Calculated properties

| compound | space group | case | functional | work function [eV] | experiment |
|---|---|---|---|---|---|
| trigonal Rb2BaSc9Hf6N18 (0001) surface | P-31m, No. 162 | - | DFT (r2SCAN) | 2.54 | - |
| orthorhombic ZrMnAl (211) surface | Imma, No. 74 | - | DFT (r2SCAN) | 3.92 | - |
| monoclinic TiV2C3 (131) surface | C2/m, No. 12 | - | DFT (r2SCAN) | 4.03 | - |
| Zr13Hg6N8 | P-3m1 | (0001) surface | DFT-PBEsol | 4.53 | - |
| orthorhombic Sc2PtAs (010) surface | Cmcm, No. 63 | - | DFT (r2SCAN) | 4.43 | - |
| orthorhombic HfPd (001) surface | Cmcm, No. 63 | - | DFT (r2SCAN) | 4.11 | - |
| orthorhombic MoGeSi (101) surface | Pnma, No. 62 | - | DFT (r2SCAN) | 4.62 | - |
| C40 VSi2 | P6222 | (0001) surface | DFT (r2SCAN) | 4.05 | VSi2 (P6222): work function 3.2 eV (298 K) |
| tetragonal Ni4Zn2AlGe (112) surface | P4/mmm, No. 123 | spin-restricted | DFT-PBEsol | 4.86 | - |
| tetragonal RbSc3Ru2Sn (001) surface | I4/mmm, No. 139 | - | DFT (r2SCAN) | 1.21 | - |
| trigonal MgRh2Ge2 (11-20) surface | P-3m1, No. 164 | - | DFT (r2SCAN) | 4.29 | - |
| monoclinic Ir2GeSb (001) surface | P2_1/m, No. 11 | - | DFT (r2SCAN) | 4.86 | - |
| TbRu2P | Pnma | (121) surface | DFT (r2SCAN) | 3.89 | - |
| Ta2Fe3Ge2 | R3m | (11-20) surface, no spin | DFT (r2SCAN) | 4.46 | - |
| hexagonal InTi4N3 (0001) surface | P6_3/mmc, No. 194 | - | DFT (r2SCAN) | 4.48 | - |
| Re3Pt4 | P63/m | (12-30) surface | DFT (r2SCAN) | 4.81 | - |